Mg_Sn point defect in suspended monolayer 1T-SnS2 by HSE (remark: one charge is never the lowest in HSE06 (negative U); such values missed their lab check) → acceptor ionization energy (0/-1) 2.11 eV, (0/-1) acceptor level below the conduction band 0.42 eV, (0/-1) charge transition level relative to the vacuum level -5.33 eV, (-1/-2) double acceptor level above the valence band 1.56 eV, (-1/-2) double acceptor level below the conduction band 0.96 eV, (-1/-2) charge transition level relative to the vacuum level -5.88 eV
the reaction SiH4* → SiH3* + H* on Ru(0001) precovered with 1.9 acac per nm², 1.59 nm² cell, acac: acetylacetonate by rev-vdW-DF2 → d(Si–H) at the transition state for the bond being cleaved 2.14 Å, TS imaginary mode frequency with a frozen slab (absolute value) 222 cm-1, transition-state net Bader charge of the adsorbate 0.17 e
L11 PtCu (R-3m), after r2SCAN structural relaxation by r2SCAN + spin-orbit coupling + Boltzmann transport with a constant mean free path (remark: the same calculation in r2SCAN missed its lab check; the mean Hall coefficient's sign depends on the scattering that is assumed; so anisotropic that a polycrystal's value can lie far from the mean) → 295 K ordinary Hall coeff. (low field, B along a, − for electrons, + for holes) -0.534 ×10⁻¹⁰ m³/C, ordinary Hall resistivity per unit field ρ_H/B at 295 K for weak B along c (negative for electron-like conduction) 0.642 ×10⁻¹⁰ m³/C, low-field ordinary Hall constant at 295 K, averaged over field directions (positive if hole-like) -0.142 ×10⁻¹⁰ m³/C
bare Mo(110) following sulfur adsorption, 4.8 × 10¹⁴ cm⁻² S added, reaction S(g) → S(surface), 0.84 nm² surface cell by rev-vdW-DF2//r2SCAN+rVV10 (remark: r2SCAN+rVV10 missed its lab check) → average reaction energy from zero to this coverage -6.25 eV
Al-doped m-HfO2 (P21/c), 6.25 cat% Al, with 1.56% compensating O vacancies, in-plane cell vectors of the polar phase's (111) plane scaled by 0% biaxial strain, own orientation of lowest energy, one special quasi-random Hf30Al2O63 cell by GGA-PBEsol (remark: not checked against measurements; the monoclinic phase is strongly distorted) → calculated band gap E_g (counting any defect levels) 4.17 eV
gas-phase dissociative ionization e⁻ + AsHMe2 → AsHMe + CH3⁺ + 2 e⁻ by PBE0-D3(BJ)//ωB97X-D3(BJ) (remark: not checked against measurements) → thermodynamic threshold (T = 0 K) 12.65 eV
SiF3CH3* → CH3* + SiF3* on Si-terminated C54-TiSi2(111) by harmonic transition-state theory on RPBE//rev-vdW-DF2 (remark: the reactant is unbound in this method, so this means little) → 200 °C forward rate constant, log10(k/s⁻¹) -8.0, 300 °C forward rate constant, log10(k/s⁻¹) -4.6, 400 °C forward rate constant, log10(k/s⁻¹) -2.2
reaction Ti(cyclo[CCHCHCHCH])Cl3* → TiCl3* + cyclo[CCHCHCHCH]* on Si-terminated TiSi(210) (axes b < c < a) by harmonic transition-state theory on r2SCAN+rVV10//rev-vdW-DF2 (remark: the same calculation in rev-vdW-DF2 missed its lab check on barriers; a bond is so stretched that an adsorbate may be little more than its pieces) → 200 °C forward rate constant, log10(k/s⁻¹) 11.0, 300 °C forward rate constant, log10(k/s⁻¹) 11.4, 400 °C forward rate constant, log10(k/s⁻¹) 11.6
gas-phase reaction AlH2(NEtMe) → AlH2(NHMe) + C2H4 by CCSD(T)//PBE0-D3(BJ) (remark: not checked against measurements) → ΔH_298K for the reaction 72.6 kJ mol⁻¹
magnesium- and hafnium-codoped wurtzite Al0.75Sc0.25N, with 8.33% and 8.33% of cation sites occupied, respectively, stress-free, Al28Sc12Hf4Mg4N48 SQS supercell, one configuration by r2SCAN+rVV10 → effective coordination number around Mg 3.9, average bond length of Mg 2.072 Å, effective coordination number around N 3.8, average bond length of N 1.957 Å
clean W(110), reaction Ru(tmm)(CO)3 → Ru(tmm)(CO)2* + CO* (Ru(tmm)(CO)3 = tricarbonyl(trimethylenemethane)ruthenium) at a full inhibitor layer of acetic acid (bound by AcOH → C2H3O2* + ½ H2; 7.4 per nm²), 1.48 nm² supercell by rev-vdW-DF2//r2SCAN+rVV10 (remark: not checked against measurements; from a constrained structure, not a true saddle) → transition-state energy relative to the separated reactants 6.97 eV, E_TS − E_IS, with the adsorbed state as initial state (IS) 7.28 eV, transition-state destabilization by the inhibitor (positive if raised), inhibited minus uninhibited surface at their respective best sites 11.89 eV
methylated amorphous SiO2 (a model of SiOCH), with 2.8 Si-CH3 and 1.4 OH per nm², pentakis(dimethylamido)tantalum adsorbed, 1.45 nm² cell by r2SCAN+rVV10 (remark: one patch of a glass that a learned potential made; the slab may have a lower form) → d(N_ads–H_surf), shortest 1.73 Å, net molecular charge in the adsorbed state (Bader partitioning) 0.07 e
VAl3 (I4/mmm), (213) surface, outer planes as cut: Al/Al/V/Al at depths of 0.0/0.4/0.7/1.1 Å, axes: 3.8 × 3.8 × 8.3 Å by optB88-vdW//rev-vdW-DF2 (remark: not checked against measurements) → specific surface energy (at mid-range chemical potentials) 1.67 J/m^2
amorphous InGaZnO4, Ga atom (bonded to 4 O; 3.79 Å from the defect) at an O vacancy (charge 0; the missing O was bonded to 1 In, 1 Ga and 1 Zn; nearest metals Zn at 1.7 Å, Ga at 1.7 Å, In at 2.5 Å, Ga at 2.6 Å and In at 2.9 Å) by LAK on r2SCAN geometries (remark: such values missed their lab check; a learned potential made the glass; includes a lasting rearrangement of the glass) → ⁷¹Ga C_Q 31.9 MHz
interstitial Mo in amorphous Ru50Ta50, largest-void insertion with ionic relaxation, mean of the per-site values by r²SCAN (remark: a learned potential made the glass) → Q_B(Mo), relaxed site 0.09 e, Bader volume of Mo at rest 15.3 Å³, local moment on the Mo atom at its resting site 0.0 Bohr magnetons, nearest-neighbor distance of Mo in the relaxed structure 2.45 Å
TaAs (I41md), free-standing [110] nanowire (d = 0.8 nm), 14 atoms per unit cell, composition Ta7As7 by RPBE on rescaled r2SCAN geometries (remark: not checked against measurements; partly reconstructed from the ideal cut) → per-atom excess energy E_exc vs. bulk (0 K) 0.476 eV atom⁻¹, surface excess energy based on nominal area at 0 K 0.86 J/m^2